First-principles data

Calculations on a neutral H vacancy (6-fold site) in La2PoH4 (space group R-3m) (49-atom cell) with r2SCAN+D3(BJ)-ATM yield a total magnetic moment per cell of 1 μB and a maximum site-projected spin moment of 0.057 μB. With HSE06, we obtain for the tetragonal MgCu2SiS4 (100) surface (space group I-42m) (13.4 Å slab) a γ_surf of 0.97 J/m^2. Calculations on the (110) surface of TiMnRuAl (space group F-43m) (8.4 Å film) with PBEsol yield a γ_surf of 2.41 J/m^2. With HSE06, we obtain for a neutral Te antisite on the Se site in a sheet of ZrSeTe (48 atoms per supercell, pure elements as reference) (remark: doubtful: it includes the strain energy of another functional's geometry) a formation energy of 0.74 eV.